According to GGA-PBEsol, the band of the symmetric C-H stretch of CH3 bonded to C (3 modes per cell) at the reacting site after the step O-HfCl3* + tBuOH → O-HfCl2(OtBu)* + HCl (earlier: HfCl4 binds at O-H and loses Cl as HCl) on α-cristobalite SiO2(101) with 4.9 single silanols per nm² (1.6 nm² cell) (remark: such values missed their lab check in r2SCAN+rVV10; the product may have lower forms) has a harmonic band position averaged over modes with intensities as weights of 2938 cm⁻¹.